First-principles data

r2SCAN molecular dynamics run on Si(100)-(2×1):F with one F per dimer Si atom, recoil ejection of SiF from the surface, kick 25° from the outward normal at a random open azimuth to the group SiF as a whole, which has 3 Si-Si bonds to the surface and whose Si lies 1.51 Å below the highest atom, 1.18 nm² cell at 0 K, one trajectory after a recoil of 8.762 eV finished: local moment μ(SiF) (within atomic spheres, t = 125.2 fs) = 0.15 μB, local moment μ(SiF) (within atomic spheres, t = 159.79 fs) = 0.23 μB, local moment μ(SiF) (within atomic spheres, t = 199.02 fs) = 0.26 μB
r2SCAN molecular dynamics run on rearranged form of amorphous Si3N4 with F and NH, recoil ejection of SiF from the surface, kick along the outward normal to the group SiF as a whole, which has 3 Si-N bonds to the surface and whose Si lies 1.49 Å below the highest atom, 1.16 nm² cell at 0 K, one trajectory after a recoil of 16.52 eV (remark: a learned potential made the glass) finished: local moment μ(SiF) (within atomic spheres, t = 81.41 fs) = 0.15 μB, local moment μ(SiF) (within atomic spheres, t = 103.91 fs) = 0.18 μB